DFT results

| compound | space group | case | method | remark | result |
|---|---|---|---|---|---|
| Co2AgCu | Cm | (010) surface, 3.9 Å film | GGA-PBEsol | - | total magnetic moment per atom 0.91 μB/atom |
| trigonal Cd1 Mg3 Te6 Zn2 | P31m, no. 157 | - | GGA-PBEsol | - | incompressibility 41 GPa |
| trigonal S4 Sn1 Zr1 | P$\bar{3}$m1, no. 164 | Zr$_{i}^{0}$ defect, 24-atom host supercell, chemical potentials taken from the elemental phases | DFT-LDA | - | formation energy E$_f$ -2.66 eV |
| monoclinic Ag1 Bi1 P2 Se6 | P2$_1$, no. 4 | - | GGA-PBE | - | formation energy per atom -0.17 eV atom⁻¹ |
| rhombohedral C1 Ge1 Si2 | R3m, no. 160 | B$_{C}$ defect, site fraction 1/7 | GGA-PBEsol | doubtful | density of states within about 0.4 eV of the Fermi energy 0.205 states/eV per atom |
| trigonal Hf1 Pt1 Se2 Te2 | P3m1, no. 156 | V$_{Pt}^{0}$ defect, 24 atoms per supercell | r2SCAN+D3(BJ) | - | density of states within about 0.4 eV of the Fermi energy 0.435 states/eV per atom |
| tetragonal Ge1 Hf4 O16 Si1 Sn2 | P$\bar{4}$m2, no. 115 | - | HSE06@PBE | - | calculated energy band gap 4.79 eV |
| monoclinic Ge1 O4 Si1 (100) surface | P2$_1$, no. 4 | 13.0 Å thick | HSE06@PBE | - | calculated direct band gap 3.380 eV |
| trigonal Cd4 S1 Se2 Te1 | P3m1, no. 156 | V$_{Se}^{0}$ defect (site 2 of 2), 32-atom host supercell, chemical potentials taken from the elemental phases | GGA-PBEsol | doubtful: it includes the strain energy of another functional's geometry | formation energy E$_f$ 3.42 eV |
| tetragonal Cd1 Na2 S4 Sn1 (001) surface | I$\bar{4}$2m, no. 121 | 16.4 Å thick | PBE+D3(BJ) | - | VBM depth below vacuum 6.20 eV |
| tetragonal Pb1 Sn1 Te2 (110) surface | P4/mmm, no. 123 | 9.6 Å thick | GGA-PBEsol | - | VBM depth below vacuum 4.11 eV |
| monoclinic Al3 O6 Y1 | C2/m, no. 12 | V$_{Al}^{0}$ defect (6-fold site), 30 atoms per supercell | GGA-PBE | - | average outward displacement of the defect's nearest neighbors 0.234 angstrom; greatest distance moved by any host atom 0.417 angstrom |